Simulation summary

formula & symmetry & system & functional & remark & adsorption energy per N atom relative to ½ N$_{2}$ (negative = bound, no ZPE) [eV] \\
\hline
NiSi$_{2}$ & Fm$\bar{3}$m & unsupported 1.24-nm-thick nanosheet with (111) faces, made, atomic layers: 12, termination: Si on Ni (both surfaces), as-cut outer layer spacing: 0.78 Å, adsorbate: N (ordered, top surface), coverage: 8 atoms/nm² & RPBE on rescaled r2SCAN geometries & not checked against measurements & 1.59 \\